Calculated properties

Formula & Symmetry & Theory & Crystal density [g/cm³] & Energy above the convex hull of competing phases [meV atom⁻¹] & E_coh [eV per atom] & Fermi-level density of states [per eV per atom] & experiment \\
\hline
MoSi2-type Zr2Pd & I4/mmm, no. 139 & r2SCAN & 7.98 & -34 & 5.64 & 0.61 & Zr2Pd (amorphous): density 7.85 g/cm³ (melt-spun metallic glass, nominal composition) \\